At the r2SCAN level, orthorhombic As1 Li1 Sr1(010) (Pnma) (11.2 Å slab) shows a computed bandgap energy of 1.37 eV.

At the r²SCAN+SOC level, a neutral In-on-Pd antisite in ZrPdIn2 (P4/mmm) (32-atom cell) shows a D(E) averaged from about 0.4 eV below to about 0.4 eV above E_F of 0.381 states/eV per atom.

According to r2SCAN, PdCo3SiGe3 (Cm) has a V/N of 13.5 Å³/atom.

At the PBEsol level, Zn-site Cu (Cu_Zn) in LiNbO3-type ZnGeO3 (R3c) (site fraction 1/8) shows a total magnetic moment per cell of 0.998 Bohr magnetons and a maximum site-projected spin moment of 0.615 Bohr magnetons.